Calculated properties

At the r²SCAN level, a La2Ti2O7(110) slab (C2/m) (11.6 Å film) shows a ⟨dNN⟩ of 1.909 Å, a vertical distance between the film's topmost and bottommost nuclei of 10.32 Å and a separation of the closest pair of atoms of 1.785 Å. According to HSE, P on the O site (PO) in delafossite PtCoO2 (1 in 14) (remark: doubtful: it includes the strain energy of another functional's geometry) has an energy of substitution of 4.0 eV.